Simulation summary

With ωB97M-V//ωB97X-D3(BJ), we obtain for gaseous Ge(Me-amd)2 (name: bis(N,N'-dimethylacetamidinato)germanium) a N 2p character of the vertically ionized orbital of 31 %, a Ge 4p character of the vertically ionized orbital of 30 %, a Ge 4s character of the vertically ionized orbital of 23 %, a C 2p character of the vertically ionized orbital of 8 % and a root-mean-square radius of the orbital emptied on vertical ionisation of 2.1 Å.
Calculations on gaseous ScCl2(NiPr2) (name: dichloro(diisopropylamido)scandium) with ωB97M-V//ωB97X-D3(BJ) yield a N 2p character of the vertically ionized orbital of 67 %, a H 1s character of the vertically ionized orbital of 9 %, a C 2p character of the vertically ionized orbital of 8 %, a Sc 3d character of the vertically ionized orbital of 6 %, a Cl 3p character of the vertically ionized orbital of 4 % and a root-mean-square radius of the orbital emptied on vertical ionisation of 1.7 Å.
Calculations on gaseous P(NHMe)3 (name: tris(methylamino)phosphine) with ωB97M-V//ωB97X-D3(BJ) yield a N 2p character of the vertically ionized orbital of 46 %, a P 3p character of the vertically ionized orbital of 29 %, a P 3s character of the vertically ionized orbital of 11 %, a H 1s character of the vertically ionized orbital of 6 % and a root-mean-square radius of the orbital emptied on vertical ionisation of 1.8 Å.
Calculations on gaseous MoO2H(iPr-amd) (name: (N,N'-diisopropylacetamidinato)hydridodioxomolybdenum) with ωB97M-V//ωB97X-D3(BJ) yield a N 2p character of the vertically ionized orbital of 81 %, a C 2p character of the vertically ionized orbital of 9 % and a root-mean-square radius of the orbital emptied on vertical ionisation of 1.9 Å.
With ωB97M-V//ωB97X-D3(BJ), we obtain for gaseous YH(NEtMe)2 (name: bis(ethylmethylamido)hydridoyttrium) a N 2p character of the vertically ionized orbital of 71 %, a H 1s character of the vertically ionized orbital of 14 %, an Y 4d character of the vertically ionized orbital of 6 %, a C 2p character of the vertically ionized orbital of 5 % and a root-mean-square radius of the orbital emptied on vertical ionisation of 1.7 Å.